Ag solute at the Σ5 (210)[001] STGB in bcc Mo, substituting for Mo, 1.13 solute atoms per nm² by r²SCAN + Landauer transport (remark: this method missed its lab check on pure metals' clean boundaries; may not be converged) → Δγ$_{GB}$ (specific resistance change from the clean GB) 0.053 fΩ m², ASR (area-specific resistance) 0.998 fΩ m², mean electron reflectance 54.7 %, Landauer conductance per unit cross-sectional area 0.5484 ×10¹⁵ S/m²